r2SCAN run on Cu₃Au₂Ga₂ in No. 12 finished: volume-normalised absorption cross-section of a small spherical particle in water over 400–700 nm = 18 μm²/μm³, volume-normalised absorption cross-section of a small spherical particle in water over 700–1350 nm = 2.8 μm²/μm³
r2SCAN run on Y4Zn2InAl in R-3m finished: shear modulus G = 40.2 GPa, Young's modulus of elasticity = 100 GPa, Poisson's ratio σ = 0.24, mass density = 5.45 g cm⁻³, bulk modulus under hydrostatic loading = 65.3 GPa, AU = 1.1
r2SCAN+U run on BaCuV₂O₇ in No. 62 finished: 5p orbital population per Ba atom (occupied states) = 5.9, occupied Ba 5p band center relative to the valence band maximum = -10.42 eV, 3d orbital population per Cu atom (occupied states) = 9.1, occupied Cu 3d band center relative to the valence band maximum = -3.13 eV, 3d orbital population per V atom (occupied states) = 2.9, occupied V 3d band center relative to the valence band maximum = -3.27 eV
r2SCAN run on Pt₄GaAl in No. 63 finished: ħω_p (intraband, unscreened) = 3.64 eV, smallest principal Drude plasma energy ħω_p = 3.18 eV, energy of the lowest-lying plasmon = 18.70 eV, solar absorptance of an opaque sample = 40 %, T_vis of a 10 nm film = 20 %, width of the hyperbolic frequency range = 0.00 eV
r2SCAN+U run on AgZnNiF₆ in No. 15 finished: shear modulus G = 25.7 GPa, Young's modulus of elasticity = 69.5 GPa, Poisson's ratio σ = 0.35, mass density = 5.08 g cm⁻³, bulk modulus under hydrostatic loading = 73.5 GPa, AU = 0.72
r2SCAN run on Ca₄Ag₃Au in No. 25 finished: heat of formation = -0.44 eV/atom
r2SCAN+U run on CsBa2MoF8 in P2/m finished: effective mass of holes in the c direction = 22 m0
r2SCAN run on La₂Ni₄BiAs₃ in No. 115 finished: mean imaginary part of the interband dielectric function from 800 to 2500 nm = 29
HSE06 run on La₂AgAuSn₂ in No. 156 finished: computed bandgap energy = 0.00 eV
r2SCAN+U run on olivine NiPO₄ finished: ωp = 0.97 eV, root-mean-square Fermi velocity = 1.77 ×10⁵ m/s, ρλ = 103 ×10⁻¹⁶ Ω m², plasma frequency along the direction where it is lowest = 0.63 eV, largest intraband plasma frequency = 1.22 eV, ρλ along the most favorable axis = 68.8 ×10⁻¹⁶ Ω m²
r2SCAN run on Sc₃Pt₄Ge₄ in No. 71 finished: ωp = 2.82 eV, root-mean-square Fermi velocity = 3.94 ×10⁵ m/s, ρλ = 26.8 ×10⁻¹⁶ Ω m², plasma frequency along the direction where it is lowest = 2.08 eV, largest intraband plasma frequency = 3.48 eV, ρλ along the most favorable axis = 20.0 ×10⁻¹⁶ Ω m²
r2SCAN run on MgZn₅ in No. 191 finished: ħω_p (intraband, unscreened) = 7.40 eV, smallest principal Drude plasma energy ħω_p = 7.33 eV, energy of the lowest-lying plasmon = 11.87 eV, −ε′/ε″ (633 nm) = 0.51, solar absorptance of an opaque sample = 24 %, T_vis of a 10 nm film = 14 %
r2SCAN run on PdSbTe in P213 finished: ε″ (interband, 3 eV) = 17, ε″ (interband, 5 eV) = 5.5
r2SCAN+rVV10 shifted to the HSE06 gap run on SrSnOTe in No. 57 finished: computed absorption onset energy minus bandgap = 0.58 eV, direct absorption onset at α = 10 μm⁻¹ = 2.84 eV, direct contribution to the absorption coefficient at 589 nm = 0.41 per μm, ideal solar cell efficiency for a 0.5 μm thick absorber with direct absorption only = 15.5 %
r2SCAN run on CaLaPt₈B₂ in No. 191 finished: minimum Pt–B interatomic distance = 2.18 Å, shortest Pt–Pt bond length = 2.74 Å, minimum Ca–Pt interatomic distance = 3.12 Å, minimum La–Pt interatomic distance = 3.16 Å
r2SCAN+rVV10 run on C₁₃H₁₀ClNO₂ in No. 2 finished: Vzz at the N nucleus = -8.35 ×10²¹ V/m², N-site field-gradient asymmetry parameter = 0.41, unsigned quadrupole coupling constant (QCC) of N = 4.13 MHz, highest nuclear quadrupole resonance frequency of nitrogen = 3.52 MHz, Vzz at the Cl nucleus = 34.6 ×10²¹ V/m², Cl-site field-gradient asymmetry parameter = 0.09
r2SCAN run on RhPt₅Cu₂ in No. 55 finished: R at λ = 450 nm = 69 %, R at λ = 550 nm = 74 %, R at λ = 633 nm = 75 %, R at λ = 650 nm = 76 %
r2SCAN run on ZrTiPd2Sn2 in Pm finished: minimum Pd–Sn interatomic distance = 2.65 Å, minimum Ti–Pd interatomic distance = 2.66 Å, minimum Zr–Pd interatomic distance = 2.72 Å
r2SCAN run on Cu6Al5 in Cmmm finished: ρλ product along the least favorable axis = 15.3 ×10⁻¹⁶ Ω m²
r2SCAN run on Y₅Pd₄Ag in No. 123 finished: ⟨V_Bader⟩(Y) = 15.8 Å3, ⟨V_Bader⟩(Pd) = 27.7 Å3, ⟨V_Bader⟩(Ag) = 28.9 Å3
r2SCAN run on CoNi₂Cu in No. 123 finished: R at λ = 450 nm = 59 %, R at λ = 550 nm = 66 %, R at λ = 633 nm = 72 %, R at λ = 650 nm = 72 %
r2SCAN run on CuSbAsO6 in C2/c finished: stiffness coefficient c46 = 2.3 GPa
r2SCAN+rVV10 run on CaHfBi in No. 129 finished: stiffness coefficient c11 = 111 GPa, stiffness coefficient c12 = 64.1 GPa, stiffness coefficient c13 = 27.9 GPa, stiffness coefficient c33 = 110 GPa, stiffness coefficient c44 = 32.9 GPa, stiffness coefficient c66 = 61.0 GPa
r2SCAN+rVV10 run on C7H4N4S in P21/c finished: energy separation between the two highest valence bands = 0.04 eV
r2SCAN run on Y₆Cu₅Zn in No. 65 finished: heat of formation = -0.25 eV/atom
r2SCAN+rVV10 run on Rb2KNpSe4 in P2/m finished: hull distance = 78 meV per atom, cohesive energy of the solid = 3.70 eV/atom, mass density = 4.77 g cm⁻³, ΔEf with SOC = -1.424 eV/atom
r2SCAN+rVV10 shifted to the HSE06 gap run on C8H12BrN3O3S in P21 finished: refractive index at 589 nm at 51° to the c axis = 1.66, refractive index for 589 nm light polarised parallel to the b-axis = 1.83, refractive index at 589 nm in a direction 37° from the a axis = 1.91
r2SCAN run on ScIrSi₃ in No. 107 finished: 3d orbital population per Sc atom (occupied states) = 1.9, occupied Sc 3d band centre relative to EF = -2.65 eV, 5d orbital population per Ir atom (occupied states) = 8.2, occupied Ir 5d band centre relative to EF = -4.32 eV, 3p orbital population per Si atom (occupied states) = 2.8, occupied Si 3p band centre relative to EF = -4.84 eV
r2SCAN run on Sr2Pt8As in Amm2 finished: Sr 4d contribution to N(EF) in states per eV per Sr atom = 0.13, Pt 5d contribution to N(EF) in states per eV per Pt atom = 0.47, As 4s contribution to N(EF) in states per eV per As atom = 0.040, As 4p contribution to N(EF) in states per eV per As atom = 0.26
r2SCAN run on HfTiMnFe in No. 216 finished: ε′(633 nm) = 2.8, imaginary dielectric function ε2(633 nm) = 13
r2SCAN run on TaNbCrRu in No. 216 finished: DOS at the Fermi level = 0.32 per eV per atom
HSE06 run on TaCo₄Ir in No. 216 finished: computed bandgap energy = 0.00 eV